Simulation summary

1. A15 GaMo3: DFT (r2SCAN) density of states within about 0.2 eV of the Fermi energy 0.444 states/eV per atom
2. ZrSiO4 [I-4m2]: DFT (PBE) calculated band-gap energy 3.31 eV [expt.: ZrSiO4 (phase not stated): band gap = 6.5 eV]